First-principles data

crystal, symmetry, system, theory, result
Rb₃BAs₂, C2/c, P = 4.5 GPa, HSE06, largest As–ligand distance in the first coordination shell 1.845 Å; ΔV/V_0 -17.09 %
SrCaZnAs2, Cmc21, -0.8% biaxial strain in the (100) plane, HSE06, largest As–ligand distance in the first coordination shell 3.191 Å; relative change in the (100) interplanar spacing 0.433 %
B2PAs, Pmc21, -, HSE06, largest As–ligand distance in the first coordination shell 2.074 Å
GaAlAsSb, Pmm2, P = 4.5 GPa, r2SCAN, largest As–ligand distance in the first coordination shell 2.455 Å; ΔV/V_0 -6.020 %
In₃AlAs₃Sb, Pmm2, P = 2 GPa, HSE06, largest As–ligand distance in the first coordination shell 2.643 Å; ΔV/V_0 -3.194 %
GaAl₅P₅As, Cm, -2% (001) biaxial strain, r2SCAN, largest As–ligand distance in the first coordination shell 2.428 Å; relative change in the (001) interplanar spacing 1.218 %
InGa₃P₃As, Amm2, -0.5% axial strain in the [001] direction, HSE06, largest As–ligand distance in the first coordination shell 2.483 Å; avg. transverse strain ε_T 0.158 %
GaAl₃Sb₃As, Pmm2, -1.5% (100) biaxial strain, HSE06, largest As–ligand distance in the first coordination shell 2.532 Å; relative change in the (100) interplanar spacing 0.939 %
InAl₃AsSb₃, Cm, P = 3 GPa, HSE06, largest As–ligand distance in the first coordination shell 2.520 Å; ΔV/V_0 -4.699 %
Al₄P₂AsSb, Pmm2, P = 2 GPa, r2SCAN, largest As–ligand distance in the first coordination shell 2.440 Å; ΔV/V_0 -2.455 %
Li₆YLuAs₄, C2/m, +1% (100) biaxial strain, HSE06, largest As–ligand distance in the first coordination shell 3.009 Å; relative change in the (100) interplanar spacing -0.338 %
Sc4PAs3, Cmmm, -3% uniaxial strain along [010], r2SCAN, largest As–ligand distance in the first coordination shell 2.758 Å; avg. transverse strain ε_T 0.457 %